First-principles data

Formula & Case & Method & Remark & Formation energy of the added O, relative to O$_2$ at 0 K, uncorrected [eV] \\
\hline
short-circuited W(110)/Hf$_{0.5}$Zr$_{0.5}$O$_2$(001)/W(110) capacitor with a polar Pca2_1 film & 8 cation planes thick, ordered alloy, bcc W strained to fit the film, abrupt single-domain model, polarization counted from cubic fluorite, polarized from bottom to top, with one added O atom in the bottom electrode, one per 79 Å², neutral cell & LDA on r²SCAN+rVV10 geometries & not checked against measurements; the added atom left the layer that it was put in & -1.49 \\